Simulation summary

[MACE-MPA-0 (machine-learned potential)] rhombohedral InGa3Al4O12 (R3) (remark: doubtful: the cell and its end members may not have kept one structure): mixing energy relative to GaAlO3 and InAlO3 in the R3c structure = 15.09 meV per atom
[AM05] InGaAl2O6 (R3) (remark: doubtful: it includes the strain energy of another functional's geometry): mixing energy relative to GaAlO3 and InAlO3 in the R3c structure = 15.76 meV per atom